Formula; Symmetry; Case; Method; Remark; Result
intermetallic Mn2AgAl3; P4/mmm, tetragonal; -4.5% [001] uniaxial strain; PBEsol+SOC; -; magnetization M 0.6 μB/atom
HfTe; P4/nmm; +1.2% biaxial strain in the (001) plane; HISS; -; calculated band gap 0.0 eV
calcium lutetium scandium oxide (Ca2Lu3ScO8); Cm, monoclinic; -; LDA; doubtful: it includes the strain energy of another functional's geometry; formation energy from the elements -3.7 eV atom⁻¹
praseodymium scandium antimonide (PrScSb); I4/mmm, tetragonal; -; PET-OMat-S (machine-learned potential); -; lowest optical-branch frequency at the BZ center (negative for an imaginary mode) 68.81 cm⁻¹